Simulation summary

Formula, Symmetry, System, Functional, Remark, Result
ordered Mg₀.₂Cd₀.₈S, R3m, hole carriers, HSE06 + SOC, -, largest ratio of power factor to scattering time at room temperature 6.1 ×10¹⁰ W/(m K² s); largest ratio of power factor to scattering time at 600 K 21 ×10¹⁰ W/(m K² s); largest ratio of power factor to scattering time at 900 K 40 ×10¹⁰ W/(m K² s)
SnSr₃Te₄, P4/mmm, hole carriers, r²SCAN + SOC, "The undoped crystal's own electrons and holes change the coefficient by 10 μV/K or more up to 10¹⁸ per cm³ at 900 K, and the second set's often at heavier doping and lower temperature too. Those values hang on the gap, and on giving electrons and holes the same relaxation time. r2SCAN usually makes a gap too narrow. HSE06 gives these bands a gap of 1.06 eV", largest ratio of power factor to scattering time at room temperature 27 ×10¹⁰ W/(m K² s); largest ratio of power factor to scattering time at 600 K 42 ×10¹⁰ W/(m K² s); largest ratio of power factor to scattering time at 900 K 54 ×10¹⁰ W/(m K² s)
AgSTl, Pnma, hole carriers, r²SCAN + SOC, "The undoped crystal's own electrons and holes change the coefficient by 10 μV/K or more up to 10¹⁸ per cm³ at 600 K and up to 10¹⁹ at 900 K, and the second set's often at heavier doping and lower temperature too. Those values, of which some even have their sign reversed, hang on the gap, and on giving electrons and holes the same relaxation time. r2SCAN usually makes a gap too narrow. HSE06 gives these bands a gap of 0.98 eV", (S²σ/τ)_max at room temperature subject to abs(S) ≥ 100 μV/K 6.4 ×10¹⁰ W/(m K² s)
ordered Hg₀.₅Zn₀.₅Se, Cm, hole carriers, r²SCAN + SOC, "The undoped crystal's own electrons and holes change the coefficient by 10 μV/K or more up to 10¹⁸ per cm³ at 600 K and up to 10¹⁹ at 900 K, and the second set's often at heavier doping and lower temperature too. Those values, of which some even have their sign reversed, hang on the gap, and on giving electrons and holes the same relaxation time. r2SCAN usually makes a gap too narrow. HSE06 gives these bands a gap of 0.84 eV", largest ratio of power factor to scattering time at room temperature 6.7 ×10¹⁰ W/(m K² s); largest ratio of power factor to scattering time at 600 K 23 ×10¹⁰ W/(m K² s); largest ratio of power factor to scattering time at 900 K 42 ×10¹⁰ W/(m K² s)